DFT results

| Compound | Case | Method | Remark | ¹⁷O quadrupolar coupling constant C_Q [MHz] |
|---|---|---|---|---|
| underdense amorphous InGaZnO4 of density 5.24 g/cm³ | O atom (bonded to 1 In and 2 Ga; 2.71 Å from the defect) at an O vacancy (charge 0; the missing O was bonded to 1 In, 1 Ga and 1 Zn; nearest metals Zn at 1.6 Å, Ga at 1.8 Å, In at 2.5 Å, Zn at 2.6 Å and In at 3.1 Å) | HSE06 on r2SCAN geometries | such values missed their lab check; a learned potential made the glass | 5.82 |